{"formula": "MoReS4Se4W2", "case": "nanosheet", "xc": "MACE-MPA-0 (machine-learned potential)", "mixing energy relative to isostructural W2MoReS8 and W2MoReSe8 sheets [meV/atom]": 15.77}